DFT results

[DFT-PBEsol] Al2Y in amorphous form, melt-quenched (remark: a learned potential made the glass): shortest Y–Y nearest-neighbor distance = 3.05 Å, min. Y-to-Al NN distance = 2.83 Å, shortest Al–Al nearest-neighbor distance = 2.47 Å
[rev-vdW-DF2//r2SCAN+rVV10] rearranged variant of OH/a-InGaZnO4 after 6.9 Br-for-OH substitutions per nm², reaction OH(surface) + HBr(g) → Br(surface) + H2O(g), 1.16 nm² cell (remark: not checked against measurements; a rebuilt layer, which a real surface needn't reach; one patch of a glass that a learned potential made): cumulative average reaction energy up to this coverage, starting from zero = -0.51 eV, mean reaction energy between 5.2 nm⁻² and this coverage = -0.20 eV